## Rb7Mn8F23 (space group Amm2)
PBE0 results
volume per atom: 16.1 Å³/atom

## Hg₉O₈Cl₂ (space group P1̄)
r2SCAN+rVV10 results
volume per atom: 17.7 Å³/atom

## Mg₂Co₂O(OH)₇ (space group Pm)
DFT-r2SCAN results
volume per atom: 7.7 Å³/atom

## Cs2MnBrCl4 (space group P4/mmm)
r2SCAN+U results
volume per atom: 35.8 Å³/atom

## TlHgF₃ (space group Pnma)
DFT-r2SCAN results
volume per atom: 17.9 Å³/atom

## Li₂FeBO₄ (space group Pc)
r2SCAN+U results
volume per atom: 9.1 Å³/atom

## LiGd2MoO6 (space group P-1)
DFT-r2SCAN results
volume per atom: 12.6 Å³/atom

## ScPtBi (space group F4̄3m)
DFT-r2SCAN results
volume per atom: 22.8 Å³/atom

## Cs₂NaMoF₆ (space group Fm3̄m)
r2SCAN+U results
volume per atom: 17.3 Å³/atom

## NaCu2VSe4 (space group Ama2)
r2SCAN+rVV10 results
volume per atom: 23.1 Å³/atom

## LiZrSn (space group P6₃/mmc)
DFT-r2SCAN results
volume per atom: 19.5 Å³/atom

## Mg₂InAlS₄ (space group I4̄2m)
DFT-r2SCAN results
volume per atom: 23.3 Å³/atom

## CsRbKTe₃ (space group Amm2)
r2SCAN+rVV10 results
volume per atom: 47.0 Å³/atom

## cubic Laves phase NbBe₂
DFT-r2SCAN results
volume per atom: 11.6 Å³/atom

## ThNbO4F (space group Pnma)
DFT-r2SCAN results
volume per atom: 16.9 Å³/atom

## SrZn₅P₄ (space group I4̄m2)
LAK results
volume per atom: 19.8 Å³/atom

## MgSn₂F₆ (space group P3m1)
r2SCAN+rVV10 results
volume per atom: 14.7 Å³/atom

## MgMn₂TeCl₄ (space group P3̄m1)
r2SCAN+U+rVV10 results
volume per atom: 23.4 Å³/atom

## Pb₂CdF₆ (space group P3̄m1)
DFT-HSE06 results
volume per atom: 16.2 Å³/atom

## LiMnRuBr₆ (space group C2)
r2SCAN+U+rVV10 results
volume per atom: 26.0 Å³/atom

## BaCaAs (space group I4/mmm)
r2SCAN+rVV10 results
volume per atom: 32.0 Å³/atom

## Fe₂OCl₄ (space group C2/m)
DFT-r2SCAN results
volume per atom: 27.0 Å³/atom

## niobium dinitride (NbN₂) (space group I4/mcm)
DFT-r2SCAN results
volume per atom: 9.1 Å³/atom

## Cs5Fe4S9 (space group Immm)
DFT-r2SCAN results
volume per atom: 31.3 Å³/atom

## Na₂CoFe₂O₅ (space group P2₁)
DFT-r2SCAN results
volume per atom: 13.0 Å³/atom

## SrCu₂Mn₂S₄ (space group P2/m)
DFT-r2SCAN results
volume per atom: 20.8 Å³/atom

## Y₂Fe₃Co (space group P6₃/mmc)
DFT-PBE results
volume per atom: 16.1 Å³/atom

## Sc₂NiGe (space group Pmn2₁)
DFT-PBE results
volume per atom: 18.1 Å³/atom

## Li₄BiSe₂Br₃ (space group R3̄m)
r2SCAN+D4 results
volume per atom: 22.1 Å³/atom

## Li₇Mn₇Ni₆Ge₇ (space group R3)
DFT-r2SCAN results
volume per atom: 12.6 Å³/atom

## RbCrO₂ (space group P6₃/mmc)
r2SCAN+U results
volume per atom: 13.0 Å³/atom

## U₅N₄F (space group P1̄)
DFT-r2SCAN results
volume per atom: 14.9 Å³/atom